DFT results

A Bi_{Sn} center in zeta-Cu10Sn3 [P6_3/m, #176] (1 out of 6) was studied in DFT-HSE06, where its electronic density of states near the Fermi level (within about 0.4 eV) equals 0.183 states/eV per atom.
Within DFT-r2SCAN, a Bi_{Ni} center (6-fold site) in Mo3Ni2O8 [P6_3mc, #186] (1 out of 4) is found to have a net spin magnetisation per cell of 5 μB.